barium–bismuth neutral-atom pair in isolation, lowest electronic state found, classical scattering, repulsive part of the potential, vs. center-of-mass energy | scalar-relativistic MP2 (remark: not checked against measurements) | cross section for momentum transfer at an energy of 100 eV: 6.79 Å² | cross section for momentum transfer at an energy of 300 eV: 4.27 Å² | cross section for momentum transfer at an energy of 1000 eV: 2.42 Å² | cross section for momentum transfer at an energy of 3000 eV: 1.34 Å²
dehydrated amorphous SiO2 surface exposing strained silicon atoms and bearing 1.4 free OH groups per square nanometer, F atom (bonded to Si of the surface) of reacted WF6 (split into F5W (on O) and F (on Si)), adsorption density 0.69 nm⁻² | r2SCAN+rVV10 (remark: one small patch, and a learned potential made the glass; the surface is metastable, as it has a lower form; other products may be lower) | F–Si bond length to the surface: 1.57 Å | vertical distance above the highest heavy atom of the adsorbate-free surface: -0.1 Å
a-InGaZnO (In:Ga:Zn = 2:1:1), O atom (neighbours Zn at 1.98 Å (which has 5 O), In at 2.02 Å (5 O), In at 2.15 Å (6 O); 3.02 Å from the defect) at an O vacancy (charge 0; the missing O was bonded to 2 In and 1 Ga; nearest metals Ga at 1.6 Å, In at 1.9 Å, In at 2.6 Å, Zn at 2.7 Å and Zn at 2.9 Å), 1 eV broadening, energies calibrated against the measured ZnO peak | LAK with a full core hole on r2SCAN geometries (remark: such values missed their lab check; a learned potential made the glass) | X-ray absorption onset E_onset at the O K edge (0.25 Mb criterion): 530.45 eV | centre of gravity of the oxygen K-edge X-ray absorption spectrum over 528–548 eV: 538.60 eV | O K-edge NEXAFS peak position (1st of 4): 531.6 eV | photon energy of O K-edge absorption peak 2 of 4: 533.3 eV | O K-edge XAS peak energy E_peak (3rd of 4): 537.6 eV | energy of the 4th of 4 peaks in the oxygen K-edge X-ray absorption spectrum: 541.3 eV
unsupported (-101) nanosheet comprising 6 cationic layers of m-Hf0.5Zr0.5O2 (P21/c), plane-by-plane Hf/Zr ordering, uncovered surfaces | HSE06 on r2SCAN+rVV10 geometries (remark: not checked against measurements; the k-mesh can miss a band edge) | mean ionization potential (IP) of the top and bottom surfaces: 7.49 eV | average electron affinity (EA) of the top and bottom surfaces: 1.77 eV | calculated band gap (counting any surface states): 5.72 eV
excess oxygen atom in a-Ta36Si14N50, lowest-energy site, averaged over cells | r2SCAN (remark: a learned potential made the glass) | distance from O to the nearest host atom: 1.83 Å | coordination number of O: 3.3
gas-phase reaction GaMe2(NEt2) → GaMe2 + NEt2 | ωB97M(2)//PBE0-D3(BJ) (remark: not checked against measurements) | ΔH_diss(298 K) of the bond: 339.9 kJ mol⁻¹
amorphous GaZnO_x (Ga/Zn = 1/1), Zn atom (neighbours O at 1.89, 1.99 and 2.00 Å; nearest metal Zn at 2.85 Å; 2.96 Å from the defect) at an O vacancy (charge +1; the missing O was bonded to 2 Ga and 1 Zn; nearest metals Ga at 1.7 Å, Ga at 2.9 Å, Zn at 3.0 Å, Ga at 3.0 Å and Ga at 3.7 Å) | LAK on r2SCAN geometries (remark: a learned potential made the glass; this form is never the stable one in HSE06) | s-like net spin within the atom's PAW radius: 0.001 electrons | p component of the local spin magnetization in the PAW sphere: 0.000 electrons | d spin density integrated over the atom's PAW sphere: 0.001 electrons
F-doped amorphous In-Zn-O (one F_O, In:Zn = 5:1), in place of an O atom that was bonded to four In atoms at 2.08, 2.17, 2.28 and 2.29 Å | HSE06 (relaxed in HSE06) (remark: a learned potential made the glass; not checked against measurements; one site in one model) | reaction energy ΔE for V_O (charge +2) + ½F2 → filled site (charge +1) with EF at the conduction band minimum (negative if favourable): -2.93 eV
gas-phase reaction AuCl(N2) → AuCl + N2 | ωB97M(2)//PBE0-D3(BJ) (remark: this method missed its lab check) | ΔH_diss(298 K) of the bond: 110.5 kJ mol⁻¹
reaction SiOC(CH3)(CHC(CH3)(O))* → acac* + Si* on Si-terminated NiSi2(111), acac: acetylacetonate | harmonic transition-state theory on optB88-vdW//rev-vdW-DF2 (remark: the same calculation in rev-vdW-DF2 missed its lab check on barriers) | lg(k_fwd/s⁻¹) at 200 °C: 3.3 | lg(k_fwd/s⁻¹) at 300 °C: 5.2 | lg(k_fwd/s⁻¹) at 400 °C: 6.6 | common logarithm of the rate constant of the back reaction in s⁻¹ per site, at 300 °C and unit coverages: 5.6
reaction Mo((CH3)3CN)2(N(CH3)2)2* → Mo((CH3)3CN)(N(CH3)2)2* + (CH3)3CN* on Mo(110) | optB88-vdW//rev-vdW-DF2 (remark: the same calculation in rev-vdW-DF2 missed its lab check) | barrier height from the adsorbed reactant to the transition state: 0.44 eV | transition-state energy relative to the gas-phase reactant: -4.24 eV
Be atom inserted into amorphous Si3N4, q = +1, midgap Fermi level, mean over the most stable site in each supercell | r2SCAN+rVV10 on r2SCAN geometries (remark: not checked against measurements; a learned potential made the glass; the guest binds to a flaw of the glass in some cells; charge or spin leaves the guest in some cells) | formation energy in the Be-rich limit (bulk Be reference): -0.35 eV | solution energy (atomic Be reference): -4.24 eV
gas-phase reaction SeH(iPr) → SeH2 + propene | r2SCAN-D4//PBE0-D3(BJ) (remark: not checked against measurements) | ΔrH(298 K): 84.5 kJ mol⁻¹
amorphous In-Ga-Zn oxide (In:Ga:Zn = 1:1:2), metal with a share of the trapped electrons at interstitial H (charge -1; with two electrons trapped on metals) | r2SCAN (remark: such values missed their lab check, which had only other elements; a learned potential made the glass; some sites may ionize in a larger cell; some sites aren't minima in HSE06; most sites include a lasting rearrangement of the glass; most sites are probably less stable than at charge +1) | ¹¹⁵In C_Q magnitude (mean of the 3 sites with 5 O neighbors): 176 MHz
gas-phase reaction LaCp3 → LaCp2 + Cp | a collision-limit estimate on ωB97M-V//PBE0-D3(BJ) (remark: not checked against measurements) | log10 of an upper bound on the high-pressure rate constant in s⁻¹ at 200 °C: -27.4 | log10 of an upper bound on the high-pressure rate constant in s⁻¹ at 300 °C: -19.1 | log10 of an upper bound on the high-pressure rate constant in s⁻¹ at 400 °C: -13.3
gas-phase dissociation Hf(vinyl)(OMe)3⁺ → Hf(vinyl)(OMe)2 + OCH3⁺ (rearranged) | ωB97M-V//ωB97X-D3(BJ) (remark: not checked against measurements) | energy change on dissociation at 0 K: 4.22 eV
Al (Fm-3m), Ru_Al-O_i pair, supercell: 108 sites, separation: 2.23 Å, shared host neighbors: none, Al neighbors of O: 3 | r2SCAN (remark: not checked against measurements) | binding energy Eb (positive values indicate an attractive interaction): -0.728 eV
HI adsorbed on N-terminated ε-TaN(10-11) | detailed balance with unit sticking on optB88-vdW//rev-vdW-DF2 (remark: the same calculation in rev-vdW-DF2 missed its lab check on binding energies; some starts fell apart, so it may be short-lived) | log10 k_des(200 °C) in s⁻¹: 3.2 | log10 k_des(300 °C) in s⁻¹: 5.3 | log10 k_des(400 °C) in s⁻¹: 6.7
perovskite-phase SrTiO3 with La occupying 1 of the Sr sites and Al occupying 1 of the Ti sites in 4 formula units, lowest arrangement found, (111) film at +2% biaxial strain, space group P1, pseudocubic axes a ≤ b ≤ c | PBEsol (remark: not checked against measurements; functionals disagree on how polar it is; for one orientation of the dopants; omits the quantum motion that keeps real SrTiO3 non-polar; includes local shifts around the defects) | average polar displacement of Ti along a: 0.023 Å | mean Ti polar displacement along the b axis: 0.056 Å | polar displacement parallel to c averaged over titanium sites: 0.002 Å
gas-phase O⁺ formation via e⁻ + VO → V + O⁺ + 2e⁻ | r2SCAN-D4//ωB97X-D3(BJ) (remark: not checked against measurements; a ground state's spin is unsure) | thermochemical threshold Eth(0 K): 20.81 eV
amorphous InGaO_x (In/Ga = 1/5), O atom (neighbours Ga at 1.87 Å (which has 4 O), Ga at 1.87 Å (4 O), Ga at 1.92 Å (3 O); 3.24 Å from the defect) at an O vacancy (charge +1; the missing O was bonded to 3 Ga; nearest metals Ga at 1.7 Å, Ga at 2.7 Å, Ga at 2.7 Å, Ga at 3.2 Å and Ga at 3.3 Å) | HSE06 on r2SCAN geometries (remark: a learned potential made the glass; this form is never the stable one in HSE06) | s-like net spin within the atom's PAW radius: 0.008 electrons | p component of the local spin magnetization in the PAW sphere: 0.039 electrons
gas-phase reaction TaF4(NiPr2) → TaHF4 + iPrN=CMe2 | r2SCAN-D4//PBE0-D3(BJ) (remark: not checked against measurements) | ΔrH(298 K): 194.8 kJ mol⁻¹
cubic GaAs, iron at the gallium position (FeGa), charge-neutral, N↑ − N↓ = 5 | HSE06 (partly with r2SCAN force constants) + T-matrix and Boltzmann transport (remark: the same calculation in r2SCAN missed its lab check; leaves out scattering by the defect's spin or reorientation; the change in the bonds probably reaches beyond the atoms calculated) | concentration of defects at which the phonon thermal conductivity at 300 K falls by 10%: 4.5e+19 cm^-3 | concentration of defects at which the phonon thermal conductivity at 300 K falls by 50%: 6.2e+20 cm^-3
Ge atom inserted into amorphous TiN, relaxed from the largest voids, site-averaged | r2SCAN (remark: a learned potential made the glass) | electrons lost by Ge at its resting site (Bader analysis): 0.07 e | Bader volume of Ge at its equilibrium site: 17.2 Å^3 | magnetic moment on Ge at its relaxed site: 0.0 Bohr magnetons | nearest-neighbour distance from Ge at its equilibrium position: 1.96 Å